Ba2ZnO2BrCl in Cm; WC (remark: doubtful: it includes the strain energy of another functional's geometry); ΔEf -2.3 eV atom⁻¹